At the MACE-MPA-0 (machine-learned potential) level, a neutral O vacancy (3-fold site) in InGaAl2O6 (R3) (40-atom cell, from the pure elements) shows an energy of formation of 6.07 eV.